Simulation summary

At the LDA level, Sc-doped, O-deficient anatase TiO$_{2}$ (2 Sc_Ti + 1 V_O in 16 f.u.) (lowest arrangement found, stress-free, space group Pm, the ideal anatase cell's axes a ≤ b, single domain at 0 K and fixed strain) (remark: the same calculation in r2SCAN+rVV10 missed its lab check) shows an average total (electronic + ionic) dielectric constant of 38.4, an a-axis static dielectric constant of 45.7, a static dielectric constant along b of 47.4 and a static permittivity ε$_{c}$ of 22.3.
At the ωB97M-V//r2SCAN+rVV10 level, the reaction InH2* + F* + H2(g) → InH3* + HF(g) at a top In atom (originally bonded to 6 F) on InF$_{3}$(01$\bar{1}$2) (1.17 nm² surface cell) (remark: not checked against measurements; a state may be metastable) shows a reaction energy of the ligand's uptake of 1.11 eV.
At the PBEsol with spin-orbit coupling level, a CuInP2S6-type monolayer of CuInP2S6 (at +4% biaxial strain, relaxed from a polar start, dipole pointing up) (remark: not checked against measurements) shows a valence band maximum at the K point with respect to the top-surface vacuum level of -5.938 eV and a CBM at Γ vs. vacuum (top surface) of -4.644 eV.
At the r2SCAN + Boltzmann transport level, the (100) surface of CuAl$_{2}$ (θ) with one F atom per periodic cell adsorbed on its terminating Al plane (termination with the outermost layer 1.09 Å above the (Al) layer beneath it, 115 Å² surface supercell) (remark: this method missed its lab check on pure metals; the bare face reconstructs in this cell) shows a diffuse scattering fraction 1 - p (0 for specular scattering) of 0.474, a thickness-normalized surface resistivity contribution, Δρ·t per surface, thick film, current-direction average of 6.91 μΩ cm nm, a Δρ·d per surface, thick-film limit, I ∥ [001] of 5.72 μΩ cm nm, a Δρ·d per surface, thick-film limit, I ∥ [010] of 8.09 μΩ cm nm, a diffuse-scattering cross-section of a single defect of 0.6 Å² and an added resistivity × thickness versus the clean surface, scaled to one defect per nm² of 0.09 μΩ cm nm.
According to rev-vdW-DF2 on r2SCAN+rVV10 geometries, one H2 molecule on free-standing monolayer 1H-MoS2 with one Mo vacancy (remark: r2SCAN+rVV10 missed its lab check on the few such cases measured; one such state, which may not be the lowest) has an energy relative to the free gas (dissociated and chemisorbed) of -0.84 eV.
According to HSE06 on r2SCAN geometries, an In atom (bonded to 5 O; 2.74 Å from the defect) at interstitial H (charge -1; as a hydroxyl; nearest metals In at 2.7 Å, In at 2.8 Å, In at 2.8 Å, Ga at 2.8 Å and Ga at 2.9 Å) in amorphous InGaZnO4 of low density (4.75 g/cm³) (remark: such values missed their lab check, which had only other elements; a learned potential made the glass; it may ionize in a larger cell; metals trap two of the electrons, and in HSE06 such forms are almost never as stable as charge +1; includes a lasting rearrangement of the glass) has a C_Q (e²qQ/h) of ¹¹⁵In of -414 MHz.
At the PBEsol level, monoclinic (P21/c) HfO2 with La on 12.5% of the cation sites and compensating vacancies on 3.12% of the O sites, with the dopants clustered on neighbouring sites (Hf$_{28}$La$_{4}$O$_{62}$ supercell, zero stress) (remark: not checked against measurements) shows a short lattice constant of the pseudocubic cell of 5.179 Å, a b$_{pc}$ (a$_{pc}$ ≤ b$_{pc}$ ≤ c$_{pc}$) of 5.186 Å and a longest cell edge in the pseudocubic setting of 5.346 Å.
At the r2SCAN on HSE06 geometries level, a vacancy of O in θ-Al2O3 in C2/m (charge +1, spin 1/2, on the O site with 3 Al at a mean 1.83 Å, about Cs symmetry, nucleus: Al with 3 O at 1.74 to 1.77 Å, with the most spin) (remark: this charge is never the stable one) shows a ²⁷Al nuclear quadrupole coupling constant (NQCC) of 9.75 MHz and a local spin population from Voronoi analysis of 0.421 electrons.
At the DD-PBE0 on HSE06 geometries level, interstitial Ni in 4H-SiC in P63mc (4H polytype, charge +2, spin 1, about C3v symmetry, nucleus: Si with 4 C at 1.87 to 1.93 Å, 3.78 Å from the atom with the most spin, mean of 3 alike) (remark: the isotropic part lacks core polarization) shows an isotropic HFCC of ²⁹Si of -5.27 MHz and an A$_{dip}$(²⁹Si) (A∥ = A$_{iso}$ + 2A_dip) of -1.06 MHz.
According to r2SCAN on r2SCAN+rVV10 geometries, the reaction Si-C + HF → Si-F + H-C of one molecule with one Si-C bond in hydrogenated amorphous silicon carbonitride (a-SiCN:H, 39 at.% H, Si$_{36}$N$_{22}$C$_{28}$H$_{54}$ cell) (at one 1.87 Å bond chosen for a low-lying TS, where the attacked Si has 4 C neighbors and the leaving C has 1 H and 3 Si, at 85°, 104° and 123° to the bond) (remark: barely checked against measurements; the glass is a bond-switching model; probably about 0.2 eV too low, to judge by coupled cluster on molecules) has a saddle-point energy (isolated molecule + pristine glass taken as zero) of 0.67 eV and a reaction barrier measured from the molecule's most stable state beside the bond of 1.13 eV.
At the r2SCAN+rVV10 level, tBuOH adsorbed on TiN(111), with a full layer of NH in the places of the next N (coverage 1.08 per nm², intact) (remark: not checked against measurements; an idealized termination) shows an adsorption energy, defined as E(adsorbate/surface) − E(surface) − E(free adsorbate) of -0.57 eV.
At the CCSD(T)//PBE0-D3(BJ) level, the gas-phase reaction AlH3(C2H4) → AlH3 + C2H4 shows a bond dissociation enthalpy at 298 K of 40.0 kJ mol⁻¹.